First-principles data

According to detailed balance with unit sticking on RPBE//rev-vdW-DF2, SiH₃N(CH₃)₂_ads on molybdenum (110) (remark: the same calculation in rev-vdW-DF2 missed its lab check on binding energies; some starts fell apart, so it may be short-lived) has a log10 k_des (s⁻¹) at 200 °C of 0.5, a log10 k_des (s⁻¹) at 300 °C of 3.7 and a log10 k_des (s⁻¹) at 400 °C of 5.9.